Within r2SCAN, Ca3Ir4Si4 (I-43m) is found to have a single-axis rms displacement u_rms (Ca, 298 K) of 0.124 Å, a single-axis rms displacement u_rms (Ir, 298 K) of 0.064 Å and a single-axis rms displacement u_rms (Si, 298 K) of 0.075 Å.
SnGe7Te8 (#160) (300 K) was studied in r2SCAN+rVV10, where its lattice thermal conductivity equals 2.3 W/m·K, its monoisotopic lattice thermal conductivity equals 2.4 W/m·K, its lattice thermal conductivity at a grain size of 100 nm equals 1.9 W/m·K, its lattice thermal diffusivity (D_lat) equals 1.6 mm²/s, its heat capacity at constant volume (Cv) equals 1.45 MJ/(m³ K) and its specific-heat-weighted anharmonic phonon linewidth in percent of frequency equals 1.8.
Positive charge carriers (holes) in SrAlB3O7 (#67) was studied in r2SCAN with spin–orbit coupling, where its Seebeck coefficient at 600 K and a carrier concentration of 1e+18 cm⁻³ equals 778 uV/K, its Seebeck coefficient at 600 K and a carrier concentration of 1e+19 cm⁻³ equals 580 uV/K, its Seebeck coefficient at 600 K and a carrier concentration of 1e+20 cm⁻³ equals 383 uV/K and its Seebeck coefficient at 600 K and a carrier concentration of 1e+21 cm⁻³ equals 199 uV/K.
Within r2SCAN+rVV10, Al2GeTe (#122) (600 K) is found to have an ω at 50% κph accumulation of 43 1/cm and an ω at 90% κph accumulation of 94 1/cm.
FePd3Pt2 (#65) was studied in PBEsol, where its majority-spin plasma energy equals 4.7 eV, its Fermi-level DOS of majority-spin electrons equals 0.33 per eV per atom, its λep for majority-spin carriers equals 0.18, its spin-resolved λtr for the majority channel equals 0.18, its ωp for minority-spin electrons equals 3.2 eV and its Fermi-level DOS of minority-spin electrons equals 0.57 per eV per atom.
Within r2SCAN+U+rVV10, WBrCl3 (#2) is found to have an average self-force constant of W of 278 N/m, an average self-force constant of Br of 107 N/m and an average self-force constant of Cl of 101 N/m.
Within r2SCAN, YbHg3 (P63/mmc) is found to have an rms displacement of Yb along c at 298 K of 0.129 Å, an rms displacement of Yb perpendicular to c at 298 K of 0.134 Å, an rms displacement of Hg along c at 298 K of 0.127 Å and an rms displacement of Hg perpendicular to c at 298 K of 0.146 Å.
Within r2SCAN, Ba2SrY2Cu2PtO10 (#12) is found to have a root-mean-square displacement of yttrium atoms along a at 298 K of 0.067 Å, a √⟨u_b²⟩ of Y at 298 K of 0.065 Å, an rms displacement of Y along c at 298 K of 0.066 Å, a root-mean-square displacement of copper atoms along a at 298 K of 0.069 Å, a √⟨u_b²⟩ of Cu at 298 K of 0.069 Å and an rms displacement of Cu along c at 298 K of 0.073 Å.